{"formula": "Mo self-diffusion along the Σ5 (210)[001] symmetric tilt grain boundary in bcc Mo", "xc": "RPBE", "remark": "the same calculation in r2SCAN missed its lab check; may depend on the cell's width", "Em of the Mo vacancy along [001] [eV]": 0.24, "Em of the Mo vacancy along [1-20] [eV]": 1.54, "Em of the Mo self-interstitial along [001] [eV]": 0.32, "Em of the Mo self-interstitial along [1-20] [eV]": 1.16}